Task: estimate the PBEsol result for GaAg2AuLa4 in R-3m.
Answer: mean atomic volume 26.0 Å3/atom

Q: What does LDA give for Pd2S3 in R-3m?
A: The mean atomic volume is 15.6 Å3/atom.